Calculated properties

Task: estimate the PW91 result for CdLu2S4 in Fd-3m (remark: doubtful: it includes the strain energy of another functional's geometry).
Answer: E_form -1.7 eV per atom

Task: estimate the SevenNet-l3i5 (machine-learned potential) result for chromium disulfide in P3̄m1 (remark: doubtful: it includes the strain energy of another functional's geometry).
Answer: E_form -0.5 eV per atom